InLaSeS in Pm, No. 6
functional: r²SCAN
conduction-band effective mass: 0.60 m0

AuCsSe2O8 in P-1, No. 2
functional: r²SCAN
remark: doubtful
conduction-band effective mass: 3.76 m0

InGeS3 in P-31m, No. 162
functional: mTASK
conduction-band effective mass: 0.24 m0

Ta2YLaO8 in C2, No. 5
functional: GGA-PBEsol
remark: doubtful
conduction-band effective mass: 1.32 m0

Zr2SrCa2O7 in I4/mmm, No. 139
functional: r²SCAN
conduction-band effective mass: 0.54 m0

NaBZrO4 in I-4
functional: GGA-PBEsol
conduction-band effective mass: 0.70 m0

In2Al2PSb3 in P-4m2
functional: GGA-PBEsol
conduction-band effective mass: 0.05 m0

YCdRbBr6 in P312, No. 149
functional: r²SCAN-L
conduction-band effective mass: 0.66 m0

Hf3Se2S3Te in P1
functional: MN12-L
remark: doubtful
conduction-band effective mass: 0.54 m0

ZnCd2MgS4 in Pm, No. 6
functional: r²SCAN
conduction-band effective mass: 0.20 m0

ordered La2Se1.5S1.5 in Pmc21, No. 26
functional: r²SCAN+SOC
conduction-band effective mass: 0.48 m0

Al2GaScN4 in P-42m, No. 111
functional: AM05
conduction-band effective mass: 0.30 m0

AlGa2AsSeS2 in Cm, No. 8
functional: TASK
conduction-band effective mass: 0.23 m0

Al3As2Sb in P3m1, No. 156
functional: SCAN
conduction-band effective mass: 0.33 m0

CdAgKS2 in P2/c, No. 13
functional: GGA-PBEsol
conduction-band effective mass: 0.50 m0

RbKNaAs in P63mc
functional: r²SCAN
conduction-band effective mass: 0.14 m0

MgCa3Se4 in Pm-3m, No. 221
functional: GGA-PBEsol
conduction-band effective mass: 0.17 m0

Pb2ZnSSe2 in Imm2
functional: r²SCAN
conduction-band effective mass: 0.26 m0

AlGa2Sc2As5 in I-4m2, No. 119
functional: r²SCAN
conduction-band effective mass: 0.21 m0

Sn2TeSe5S in Cm, No. 8
functional: HSE06+D3(BJ)
conduction-band effective mass: 0.35 m0

Ga4InAgTe3SSe4 in Cm, No. 8
functional: mTASK
remark: doubtful
conduction-band effective mass: 0.33 m0

Co2NbTaSiGe in I-4, No. 82
functional: GGA-PBEsol
conduction-band effective mass: 0.25 m0

Zn3MgS2Te2 in R3m, No. 160
functional: r²SCAN
conduction-band effective mass: 0.18 m0

FrScTe2 in P63/mmc
functional: r²SCAN+D3(BJ)
conduction-band effective mass: 0.57 m0